Computed values

When Zr5Ta (P-62m) is calculated with HISS (remark: doubtful: differences from other cells or methods may come from unequal k-meshes, smearings or other settings), the electronic density of states near the Fermi level (within about 0.2 eV) is 0.887 states/eV per atom.

When the hafnium indium gallium carbide Hf₄InGaC₂ (P6̄m2) is calculated with GGA-PBEsol, the electronic density of states near the Fermi level (within about 0.2 eV) is 0.269 states/eV per atom, the G_H is 104.0 GPa, the E_Hill is 251.6 GPa, the elastic stiffness coefficient c11 is 301.6 GPa, the elastic stiffness coefficient c12 is 74.21 GPa and the elastic stiffness coefficient c13 is 72.17 GPa.

We ran SCAN on WHfSe₂Te₂ (P3m1) and found that its electronic density of states near the Fermi level (within about 0.2 eV) is 0.257 states/eV per atom.

When HfZr4Zn3 (P4/mmm) is calculated with r2SCAN-L (remark: doubtful: it relaxed to a cell whose proportions differ from the given one's by over 8%), the electronic density of states near the Fermi level (within about 0.2 eV) is 0.760 states/eV per atom.

When the nickel arsenide NiAs₂ (Pnnm) (with the lattice vectors of NiP₂) is calculated with r²SCAN, the electronic density of states near the Fermi level (within about 0.2 eV) is 0.259 states/eV per atom and the free-carrier plasma energy averaged over all directions is 4.158 eV.

We ran r2SCAN+rVV10 on TaS2F (Imma) and found that its electronic density of states near the Fermi level (within about 0.2 eV) is 0.136 states/eV per atom.

When RbReCl6 (R-3) (+1% biaxial strain in the (10-10) plane) is calculated with optB88-vdW, the electronic density of states near the Fermi level (within about 0.2 eV) is 0.610 states/eV per atom, the electron spin polarization in an energy window around E_F is 99.99 % and the max. atomic spin moment m_s is 1.537 μB.

We ran r2SCAN-L on Pd4Ni (I4/mmm) (+2% uniaxial strain along [110]) and found that its electronic density of states near the Fermi level (within about 0.2 eV) is 1.274 states/eV per atom, its electron spin polarization in an energy window around E_F is -44.85 % and its max. atomic spin moment m_s is 0.952 μB.